Calculated properties

With r2SCAN+rVV10, we obtain for one O atom on free-standing monolayer h-BN, 21.8° tilt grain boundary (pentagons and heptagons, B–B bonds) (after relaxation the defect differs on its two sides, one called upper) (remark: r2SCAN+rVV10 missed the one such barrier measured; bonds of the sheet break open; only between two bound sites, not for getting free; leaving the opening costs more) a barrier to pass through the sheet from where it lands (from above) of 2.24 eV and a barrier to pass through the sheet from where it lands (from below) of 1.30 eV.
Calculations on Bi adatom on free-standing 1L 1H-WS2 with one top-face S atom exchanged for O with RPBE on r2SCAN+rVV10 geometries (remark: not checked against measurements; assumes that the spin changes freely) yield a barrier to pass through the sheet from where it lands (from above) of 9.20 eV and a barrier to pass through the sheet from where it lands (from below) of 9.23 eV.